[r²SCAN+rVV10] AuRuTe4 in P2/m, 197Au Mössbauer spectrum: Au Mössbauer ΔEQ = 3.06 mm/s, principal component of the electric field gradient at the gold site = 27.7 ×10²¹ V/m², gold electric field gradient (EFG) asymmetry parameter = 0.49
[r2SCAN meta-GGA] SnxIr1−xO2 (x = 0.25) in P4_2/mnm, substitutionally disordered alloy: mean magnitude of ms(Ir) inside atomic spheres = 0.14 Bohr magnetons
[r²SCAN + SOC] VRhPt6 in P4/mmm: MAE/V = -1.59 MJ/m³, MCA energy = -1.2 meV per magnetic atom
[r²SCAN+rVV10 with HSE06 band edges] orthorhombic CuSbS2 (001)/cubic PbS (111) junction (remark: this method missed its lab check): conduction band step from the substrate to the film = 0.33 eV
[r²SCAN + SOC] FeRh4Ge2 in R-3m: orbital contribution to the Fe magnetic moment with spins oriented along the c axis = 0.058 Bohr magnetons, mL(Fe) with spins along the a direction = 0.051 Bohr magnetons
[r2SCAN meta-GGA] Y5Mg4Cu in P4/mmm: Weiss temperature = 44 K
[r2SCAN meta-GGA] CaIrZnGa in Cmc2_1, Mössbauer hyperfine parameters of 193Ir: Ir Mössbauer ΔEQ = -0.76 mm/s, principal component of the electric field gradient at the iridium site = -4.94 ×10²¹ V/m², iridium electric field gradient (EFG) asymmetry parameter = 0.06
[r2SCAN meta-GGA] Pt3Cu4Au in I4/mmm: principal component of the electric field gradient at the gold site = 14.3 ×10²¹ V/m², gold electric field gradient (EFG) asymmetry parameter = 0.00, Au NQCC (absolute value) = 190 MHz, highest NQR transition frequency for Au = 94.8 MHz
[r2SCAN meta-GGA] PtAuF6 in P-1: principal component of the electric field gradient at the gold site = -30.4 ×10²¹ V/m², gold electric field gradient (EFG) asymmetry parameter = 0.25, Au NQCC (absolute value) = 402 MHz, highest NQR transition frequency for Au = 203 MHz
[HSE06 hybrid DFT] Mo2SbO8 in C2/m: max. abs. magnetic moment per Mo atom (within atomic spheres) = 0.20 Bohr magnetons
[r2SCAN meta-GGA] VNiPt4 in Cmmm: nickel electric field gradient (EFG) asymmetry parameter = 0.29
[r²SCAN+U] CoAlF5 in Immm: principal component of the electric field gradient at the cobalt site = 8.98 ×10²¹ V/m², cobalt electric field gradient (EFG) asymmetry parameter = 0.73, Co NQCC (absolute value) = 91.2 MHz, highest NQR transition frequency for Co = 18.4 MHz, principal component of the electric field gradient at the aluminum site = -0.58 ×10²¹ V/m², aluminum electric field gradient (EFG) asymmetry parameter = 0.05